Computed values

| compound | space group | functional | result |
|---|---|---|---|
| orthorhombic Y₃Ni₂Sn₃ | Cmcm, #63 | r²SCAN | Sn 5p electron count per atom (filled states) 3.1; centroid of the occupied Sn 5p PDOS (E_F = 0) -2.72 eV |
| B6O | Cmcm | r²SCAN | B 2p electron count per atom (filled states) 2.1; centre of gravity of the occupied B 2p states with respect to the top of the valence band -4.56 eV; O 2p electron count per atom (filled states) 4.6; centre of gravity of the occupied O 2p states with respect to the top of the valence band -7.13 eV |
| tetragonal Y₂Pd₃AgAl₄ | P4̄m2, #115 | r²SCAN | Y 4d electron count per atom (filled states) 1.9; centroid of the occupied Y 4d PDOS (E_F = 0) -2.12 eV; Pd 4d electron count per atom (filled states) 9.3; centroid of the occupied Pd 4d PDOS (E_F = 0) -3.70 eV; Ag 4d electron count per atom (filled states) 9.7; centroid of the occupied Ag 4d PDOS (E_F = 0) -5.70 eV |
| monoclinic Mg₂Ag₃Au₄ | C2/m, #12 | r²SCAN | Ag 4d electron count per atom (filled states) 9.9; centroid of the occupied Ag 4d PDOS (E_F = 0) -4.95 eV; Au 5d electron count per atom (filled states) 9.8; centroid of the occupied Au 5d PDOS (E_F = 0) -4.71 eV |